Calculations on Ti2MoSi2 in P4/mbm (on the lattice of V2MoSi2) with M11-L yield a calculated band gap of 0.00 eV.